Calculated properties

strontium platinum gallium germanide (Sr₂PtGaGe₂) in #187 / r2SCAN+rVV10 / highest plasma frequency of any direction 4.37 eV / difference between the highest and the lowest plasma frequency 3.54 eV
Li3SrNi3N3 in Pmm2 / r2SCAN+rVV10 / highest plasma frequency of any direction 8.50 eV / difference between the highest and the lowest plasma frequency 7.60 eV